We ran RPBE on hexagonal yttrium ruthenium tin silicide (YRu3SnSi) in P-6m2 (ε_biax = +1.2% in the (0001) plane) and found that its density of states within about 0.2 eV of the Fermi energy is 0.947 states/eV per atom, its spin polarization P close to the Fermi level is -19.18 % and its largest local spin magnetic moment μ_spin is 0.240 μB.

When trigonal Ni-In compound Ni2In3 in P-3m1 is calculated with LDA, the density of states within about 0.2 eV of the Fermi energy is 0.322 states/eV per atom.

We ran optB88-vdW on tetragonal potassium lanthanum ruthenium oxide (KLaRu2O6) in P4/mmm and found that its density of states within about 0.2 eV of the Fermi energy is 0.736 states/eV per atom, its spin polarization P close to the Fermi level is 8.95 % and its largest local spin magnetic moment μ_spin is 0.233 μB.

When cubic manganese cobalt sulfide (MnCoS) in F-43m is calculated with RPBE, the density of states within about 0.2 eV of the Fermi energy is 0.650 states/eV per atom, the average vF is 2.381 10⁵ m/s, the spin polarization P close to the Fermi level is 99.64 % and the largest local spin magnetic moment μ_spin is 3.291 μB.